Computed values

Task: estimate the rev-vdW-DF2 result for the reaction Si2Cl6* → 2 SiCl3* on Co/Si-terminated CoSi2(110) (remark: DFT didn't follow the whole path).
Answer: d(Si–Si) at the saddle point for the bond being cleaved 2.40 Å, imaginary frequency of the transition state (magnitude, rigid slab) 22 1/cm, q_ads(TS), net Bader charge -0.32 e and ZPVE correction to the forward barrier height -0.02 eV